DFT results

Crystal, System, Functional, Remark, E_ad (negative values indicate attraction to the surface) [eV]
SiCl₄ adsorbed on α-cristobalite SiO₂(101) with 4.9 × 10¹⁴ single silanols per cm², "coverage 0.61 per nm², intact", CCSD(T)-corrected RPA+rSE//r²SCAN+rVV10, not checked against measurements, -0.36
"(bis(trimethylsilyl)amido)diethylindium adsorbed on hydroxylated α-Al2O3(0001), with 15.3 bridging OH per nm²", "coverage 0.73 per nm², intact", rev-vdW-DF2//r²SCAN+rVV10, not checked against measurements, -1.29